According to scalar-relativistic r2SCAN, a homonuclear pair of neutral mercury atoms in isolation (for the lowest-energy unrestricted determinant found) has a S² expectation value at an internuclear distance of 1.6 Å of 0.00, a S² expectation value at an internuclear distance of 1.8 Å of 0.00, a S² expectation value at an internuclear distance of 2 Å of 0.00, a S² expectation value at an internuclear distance of 2.2 Å of 0.00, a S² expectation value at an internuclear distance of 2.4 Å of 0.00 and a S² expectation value at an internuclear distance of 2.6 Å of 0.00.
At the PBEsol ΔSCF on r2SCAN geometries level, Ge on Si's site next to S on O's site in α-quartz SiO2 (space group P3221) (charge 0, atom: Ge with 3 O at 1.74 to 1.75 Å and 1 S at 2.14 Å, part of the defect) (remark: such values missed their lab check) shows a Ge 2p core-level shift with respect to Ge_Si in the 0 charge state of -0.40 eV.